Calculated properties

The reaction C2H5* + H* → C2H6(g) (recombinative desorption) at two bonded surface atoms (In-C2H5 and P-H) on otherwise clean InP(110) surface (1.47 nm² cell) was studied in transition-state theory on ωB97M-V//r²SCAN+rVV10 (remark: r2SCAN+rVV10 missed its lab check on barriers; a higher saddle may lie on the way), where its log10 of the rate constant in s⁻¹ at 400 °C equals -1.2, its log10 of the rate constant in s⁻¹ at 550 °C equals 1.4 and its log10 of the rate constant in s⁻¹ at 700 °C equals 3.2.
The reaction CH3* + H* → CH4(g) (recombinative desorption) at two top atoms that face each other across a trough (Al-CH3 and Sb-H) on otherwise clean AlSb(110) surface (1.61 nm² cell) was studied in transition-state theory on rev-vdW-DF2//r²SCAN+rVV10 (remark: r2SCAN+rVV10 missed its lab check on barriers), where its log10 of the rate constant in s⁻¹ at 400 °C equals 5.0, its log10 of the rate constant in s⁻¹ at 550 °C equals 6.3 and its log10 of the rate constant in s⁻¹ at 700 °C equals 7.2.
The etch step (*Ge)3Ge(OH) + H2O(g) + NH3(g) → (*Ge)2Ge(OH)2 + *GeH + NH3(g) (H2O breaking the Ge-Ge back bond, with NH3 as the proton's relay) on H-terminated Ge(111) (one H per surface Ge atom) (1.25 nm² cell) was studied in transition-state theory on rev-vdW-DF2//r²SCAN+rVV10 (remark: r2SCAN+rVV10 missed its lab check on barriers), where its log10 of the rate constant in s⁻¹ for passage from the adsorbed state through the TS at 25 °C equals -26.8, its log10 of the rate constant in s⁻¹ for passage from the adsorbed state through the TS at 250 °C equals -10.5 and its log10 of the rate constant in s⁻¹ for passage from the adsorbed state through the TS at 600 °C equals -1.7.
Within transition-state theory on ωB97M-V//r²SCAN+rVV10 with a CCSD(T) cluster correction, the reaction O-Sb(OEt)2* + H2S → O-Sb(OEt)(SH)* + EtOH (co-reactant's ligand exchange; following O-H* + Sb(OEt)3 → O-Sb(OEt)2* + EtOH; the grafted Sb is bonded to one O of the surface) on α-cristobalite SiO2(101) with 4.9 single silanols per nm² (1.63 nm² cell) (remark: r2SCAN+rVV10 missed its lab check on barriers) is found to have a common logarithm of the rate constant in s⁻¹ for the adsorbed reactant to cross the barrier at 300 °C of 6.5 and a common logarithm of the rate constant in s⁻¹ for the adsorbed reactant to cross the barrier at 400 °C of 7.2.
Within transition-state theory on rev-vdW-DF2//r²SCAN+rVV10, the reaction Me* → CH2* + H* (ligand's decomposition on a metal; following CH4 → Me* + H) on pristine Cu(111) surface (0.88 nm² cell) is found to have a log10 of the rate constant in s⁻¹ at 100 °C of -3.3, a log10 of the rate constant in s⁻¹ at 200 °C of 0.1, a log10 of the rate constant in s⁻¹ at 300 °C of 2.4 and a log10 of the rate constant in s⁻¹ at 400 °C of 4.0.
The reaction OH* + NH3 → NH2* + H2O (surface group's replacement) on hydroxylated β-Ga₂O₃ substrate, (010) face, OH site density 5.8 nm^-2 (terminal) and 5.8 nm^-2 (bridging) (1.37 nm² cell) was studied in transition-state theory on rev-vdW-DF2//r²SCAN+rVV10 (remark: not checked against measurements; the barrier may be largely the molecule's release from another site; the products lie above the transition state), where its common logarithm of the rate constant in s⁻¹ for the adsorbed reactant to cross the barrier at 400 °C equals 6.3.
The reaction O-H* + O-In(acac)2* → (O)2In(acac)* + Hacac (later ligand exchange; following O-H* + In(acac)3 → O-In(acac)2* + Hacac; the grafted In is bonded to one O and one OH of the surface) on hydroxylated In₂O₃ (bixbyite) (111), 3.4 bridging OH/nm^2 (1.78 nm² cell) was studied in transition-state theory on RPBE//r²SCAN+rVV10 (remark: r2SCAN+rVV10 missed its lab check on barriers; a higher saddle may lie on the way; may be largely strain), where its log10 of the rate constant in s⁻¹ at 100 °C equals -15.4, its log10 of the rate constant in s⁻¹ at 200 °C equals -9.4, its log10 of the rate constant in s⁻¹ at 300 °C equals -5.5 and its log10 of the rate constant in s⁻¹ at 400 °C equals -2.8.
Within transition-state theory on ωB97M-V//r²SCAN+rVV10 with a CCSD(T) cluster correction, the etch step (*N)SiF3 + HF(g) + H2O(g) → *NH + H2O(g) + SiF4(g) (HF breaking the last Si-N back bond, with H2O as the proton's relay; once the site has reacted with 2 HF; the site also has a dative bond) on β-Si3N4(0001) with 6.0 NH2 and 6.0 NH per nm² (1.50 nm² cell) (remark: r2SCAN+rVV10 missed its lab check on barriers; the reference surface relaxed to a lower form) is found to have a lg(k/s⁻¹) at 25 °C, reactant already adsorbed of -10.5, a lg(k/s⁻¹) at 250 °C, reactant already adsorbed of -0.5 and a lg(k/s⁻¹) at 600 °C, reactant already adsorbed of 4.8.
Within transition-state theory on rev-vdW-DF2//r²SCAN+rVV10, the etch step (*Ge)GeH3 + *Ge-H → *Ge + *Ge + GeH4(g) (GeH4 leaving, with a neighbour's H; once the site has reacted with 2 H2) on Si0.5Ge0.5(100)-(2×1), with one H on each dimer atom (1.22 nm² cell) (remark: r2SCAN+rVV10 missed its lab check on barriers; one random arrangement of the alloy) is found to have a log10(k/s⁻¹) for barrier crossing at 25 °C of -10.9, a log10(k/s⁻¹) for barrier crossing at 250 °C of -0.3 and a log10(k/s⁻¹) for barrier crossing at 600 °C of 5.4.
The reaction O-H* + O-In(OH)2* → (O)2In(OH)* + H2O (condensation; following O-H* + InMe3 → O-InMe2* + CH4 and then O-InMe2* + H2O → O-InMe(OH)* + CH4 and then O-InMe(OH)* + H2O → O-In(OH)2* + CH4; the grafted In is bonded to one O and two OH of the surface) on hydroxylated α-Al₂O₃(0001) surface with 15.3 nm⁻² of bridging OH (1.37 nm² cell) was studied in transition-state theory on rev-vdW-DF2//r²SCAN+rVV10 (remark: not checked against measurements; the products lie above the transition state), where its log₁₀(k/s⁻¹) for barrier crossing at 100 °C equals 4.3, its log₁₀(k/s⁻¹) for barrier crossing at 200 °C equals 6.1, its log₁₀(k/s⁻¹) for barrier crossing at 300 °C equals 7.3 and its log₁₀(k/s⁻¹) for barrier crossing at 400 °C equals 8.1.
Within transition-state theory on HSE06-D3(BJ)//r²SCAN+rVV10, the reaction Si-H* + ZnEt2 → Si-ZnEt* + C2H6 (ligand exchange on a hydrogen-ended surface) on 4H-SiC(0001), with one H on each top Si atom (0.98 nm² cell) (remark: not checked against measurements; on the hexagonally stacked one of this polytype's two terraces) is found to have a lg(k/s⁻¹) for passage over the barrier from the adsorbed state at 300 °C of -2.2 and a lg(k/s⁻¹) for passage over the barrier from the adsorbed state at 400 °C of 0.1.
The reaction O-H* + ZrBr4 → O-ZrBr3* + HBr (first ligand exchange) on hydroxylated monoclinic ZrO₂(1̄11) with 4.5 bridging OH/nm² (1.33 nm² cell) was studied in transition-state theory on rev-vdW-DF2//r²SCAN+rVV10 (remark: r2SCAN+rVV10 missed its lab check on barriers; the products lie above the transition state), where its common logarithm of the rate constant in s⁻¹ for the adsorbed reactant to cross the barrier at 100 °C equals 3.1, its common logarithm of the rate constant in s⁻¹ for the adsorbed reactant to cross the barrier at 200 °C equals 5.0, its common logarithm of the rate constant in s⁻¹ for the adsorbed reactant to cross the barrier at 300 °C equals 6.2 and its common logarithm of the rate constant in s⁻¹ for the adsorbed reactant to cross the barrier at 400 °C equals 7.1.
Within transition-state theory on HSE06-D3(BJ)//r²SCAN+rVV10, the reaction O-H* + O-ZrCl3* → (O)2ZrCl2* + HCl (later ligand exchange; following O-H* + ZrCl4 → O-ZrCl3* + HCl; the grafted Zr is bonded to one O and two OH of the surface) on hydroxylated hexagonal La₂O₃(0001) surface with 10.0 OH/nm² (1.20 nm² cell) (remark: r2SCAN+rVV10 missed its lab check on barriers; a lower path may exist; may be largely strain; other bonds change too; the products lie above the transition state) is found to have a log10 of the rate constant in s⁻¹ at 100 °C of -10.3, a log10 of the rate constant in s⁻¹ at 200 °C of -5.2, a log10 of the rate constant in s⁻¹ at 300 °C of -1.9 and a log10 of the rate constant in s⁻¹ at 400 °C of 0.4.
Within transition-state theory on HSE06-D3(BJ)//r²SCAN+rVV10 with a ωB97M-V cluster correction, the reaction SiH3CH3(g) → SiH3* + CH3* (dissociative adsorption) at the two atoms of the upper terrace's last dimer (bare Si and bare Si) on otherwise H-covered Si(001)-2×1 with rebonded SB steps (4.73 nm² cell) (remark: r2SCAN+rVV10 missed its lab check on barriers; a bare dimer is flat rather than buckled in some state) is found to have a common logarithm of the rate constant in s⁻¹ for the adsorbed reactant to cross the barrier at 800 °C of 6.1 and a common logarithm of the rate constant in s⁻¹ for the adsorbed reactant to cross the barrier at 1000 °C of 7.1.
The reaction BCl3 → BCl2* + Cl* (dissociative adsorption) on pristine Pt(111) surface (1.07 nm² cell) was studied in transition-state theory on r²SCAN+rVV10 (remark: this method missed its lab check on barriers; its electronic state is in doubt), where its common logarithm of the rate constant in s⁻¹ for the adsorbed reactant to cross the barrier at 100 °C equals 11.6, its common logarithm of the rate constant in s⁻¹ for the adsorbed reactant to cross the barrier at 200 °C equals 11.9, its common logarithm of the rate constant in s⁻¹ for the adsorbed reactant to cross the barrier at 300 °C equals 12.1 and its common logarithm of the rate constant in s⁻¹ for the adsorbed reactant to cross the barrier at 400 °C equals 12.2.
Within transition-state theory on rev-vdW-DF2//r²SCAN+rVV10, the reaction CH3* + H* → CH4(g) (recombinative desorption) at two bonded surface atoms (Al-CH3 and As-H) on otherwise clean GaAs(110) surface (1.35 nm² cell) (remark: r2SCAN+rVV10 missed its lab check on barriers; a higher saddle may lie on the way) is found to have a log10 of the rate constant in s⁻¹ at 400 °C of 3.2, a log10 of the rate constant in s⁻¹ at 550 °C of 5.0 and a log10 of the rate constant in s⁻¹ at 700 °C of 6.2.
The reaction Mg(C5H5)2(g) + H* → MgC5H5* + C5H6(g) (exchange with a surface group; the molecule's C atom bonds to the surface group's H atom, and the rest of the molecule stays on the surface) at a surface P atom on GaP(001)-2×2:H (one H on each dimer, 1.18 nm² cell) was studied in transition-state theory on rev-vdW-DF2//r²SCAN+rVV10 (remark: not checked against measurements; the products lie above the transition state), where its common logarithm of the rate constant in s⁻¹ for the adsorbed reactant to cross the barrier at 400 °C equals 8.7, its common logarithm of the rate constant in s⁻¹ for the adsorbed reactant to cross the barrier at 550 °C equals 9.5 and its common logarithm of the rate constant in s⁻¹ for the adsorbed reactant to cross the barrier at 700 °C equals 10.0.
The ligand transfer F* + B(NMe2)3 → NMe2* + BF(NMe2)2, which hands NMe2 to a top Zn atom (originally bonded to 4 F and 1 O) on fluorinated (101̄0) facet of wurtzite-phase ZnO carrying 11.9 F per square nanometre (1.34 nm² cell) was studied in transition-state theory on HSE06-D3(BJ)//r²SCAN+rVV10 (remark: r2SCAN+rVV10 missed its lab check on barriers; a structure isn't fully relaxed; its electronic state is in doubt; other bonds change too; the path was followed in a higher electronic state; the surface is metastable, as it has a lower form), where its lg(k/s⁻¹) at 150 °C, reactant already adsorbed equals 0.6, its lg(k/s⁻¹) at 250 °C, reactant already adsorbed equals 2.8 and its lg(k/s⁻¹) at 350 °C, reactant already adsorbed equals 4.2.
The reaction OMe* + H* → MeOH (ligand's removal by adsorbed hydrogen; following MeOH → OMe* + H*) on bare Ta(110) (1.23 nm² cell) was studied in transition-state theory on RPBE//r²SCAN+rVV10 (remark: not checked against measurements; the products lie above the transition state), where its log10 of the rate constant in s⁻¹ at 100 °C equals -18.4, its log10 of the rate constant in s⁻¹ at 200 °C equals -11.6, its log10 of the rate constant in s⁻¹ at 300 °C equals -7.2 and its log10 of the rate constant in s⁻¹ at 400 °C equals -4.1.
Within transition-state theory on RPBE//r²SCAN+rVV10, the etch step Cl2(g) → Cl (on 1 As) + Cl (on 1 Ga) (Cl2 breaking its Cl-Cl bond) on bare In0.5Ga0.5As(110) (1.46 nm² cell) (remark: not checked against measurements; the alloy is an ordered stand-in) is found to have a decadic logarithm of the rate coefficient in s⁻¹ for passage over the barrier from the path's initial configuration at 25 °C of 10.3, a decadic logarithm of the rate coefficient in s⁻¹ for passage over the barrier from the path's initial configuration at 250 °C of 11.2 and a decadic logarithm of the rate coefficient in s⁻¹ for passage over the barrier from the path's initial configuration at 600 °C of 11.7.
Within transition-state theory on HSE06-D3(BJ)//r²SCAN+rVV10, the reaction H* + H* → H2(g) (recombinative desorption) at two neighbouring top atoms (In-H and In-H) on H-covered InN(0001) (H on three top atoms in four, 1.30 nm² cell) (remark: r2SCAN+rVV10 missed its lab check on barriers) is found to have a log10 of the rate constant in s⁻¹ at 400 °C of 2.7, a log10 of the rate constant in s⁻¹ at 550 °C of 4.6 and a log10 of the rate constant in s⁻¹ at 700 °C of 5.9.